First-principles data

We ran PBE+D3(BJ) on W4S5Se3 (Pm) and found that its shortest bond length from Se to its first coordination sphere is 2.523 Å and its maximum first-shell Se–neighbour separation r_max is 2.530 Å. When Ge8Se3Te5 (Cm) is calculated with r²SCAN, the shortest bond length from Se to its first coordination sphere is 2.597 Å and the maximum first-shell Se–neighbour separation r_max is 3.285 Å. We ran PBE on Cd4SSe2Te (Cm) and found that its shortest bond length from Se to its first coordination sphere is 2.673 Å and its maximum first-shell Se–neighbour separation r_max is 2.703 Å. When W2S3Se (Cm) is calculated with PBE+D3(BJ), the shortest bond length from Se to its first coordination sphere is 2.531 Å and the maximum first-shell Se–neighbour separation r_max is 2.538 Å.